1. orthorhombic CuSbOSe in Pmc2_1: HSE06 calculated least direct gap 1.27 eV, calculated band gap with spin-orbit coupling 1.24 eV, calculated least direct gap with spin-orbit coupling 1.24 eV
2. trigonal K3SnGe2Br9 in P-3m1: HSE06 calculated least direct gap 0.74 eV, calculated band gap with spin-orbit coupling 0.50 eV, calculated least direct gap with spin-orbit coupling 0.50 eV